Formula, Space group, System, Method, Remark, Formation energy E_f [eV]
Sb₃Te₂S, P3̄m1, "Bᵢ⁰ center, 48-atom supercell, referenced to the pure elements", SCAN+rVV10, doubtful: it includes the strain energy of another functional's geometry, 2.36
CaSrSi, F4̄3m, "V_Sr⁰ center, 24-atom supercell, referenced to the pure elements", r2SCAN, -, 3.07
ordered Sn₀.₁₂₅Ge₀.₇₅Si₀.₁₂₅, Cm, "V_Ge⁰ center (site 10 of 12), 48-atom supercell, referenced to the pure elements", LDA, doubtful: it includes the strain energy of another functional's geometry, 1.45
RbLiCl2, P4/nmm, "neutral Rb vacancy, 32-atom cell, from the pure elements", r2SCAN, -, 5.73
BiAuOS, Cmme, "Hᵢ⁰ center, 32-atom supercell, referenced to the pure elements", OFR2, doubtful: it includes the strain energy of another functional's geometry, 1.24
Sn₄AuK₃, Pmmn, "V_Au⁰ center, 32-atom supercell, referenced to the pure elements", MACE-MPA-0+D3(BJ) (machine-learned potential), doubtful: it relaxed to a cell whose proportions differ from the given one's by over 8%, 0.93
Hf3Co2Zn3, P31m, "neutral Co vacancy, 24-atom cell, from the pure elements", MACE-MPA-0 (machine-learned potential), -, 1.10
Zn₃Au₂Rh, P4/mmm, "Au_Rh⁰ center, 24-atom supercell, referenced to the pure elements", r2SCAN, -, 0.67